Computed values

Compound	Symmetry	System	Functional	Result
Sr10PbBi4HfO24	P-1	Na_Sr	r2SCAN, against HSE06's band edges	EC − ED 1.30 eV; deepest defect level measured from the nearest band edge 1.04 eV; acceptor level above the VBM 1.04 eV
Bi6SeO12	R-3	Pb on Bi's site	r2SCAN, against HSE06's band edges	EC − ED 1.88 eV; deepest defect level measured from the nearest band edge 1.15 eV; depth of the impurity acceptor level above the top of the valence band 1.15 eV
Zr2O2SeS	P4/nmm	H_i	r2SCAN+rVV10, against HSE06's band edges	EC − ED 0.11 eV; acceptor level above the VBM 1.25 eV; deepest defect level measured from the nearest band edge 0.11 eV; formation energy of interstitial H⁺ with the Fermi level at the valence band maximum 1.46 eV
InSe	R-3m	interstitial H	r2SCAN+rVV10, against HSE06's band edges	EC − ED 0.59 eV; acceptor level above the VBM 0.97 eV; deepest defect level measured from the nearest band edge 0.59 eV; formation energy of interstitial H⁺ with the Fermi level at the valence band maximum 0.90 eV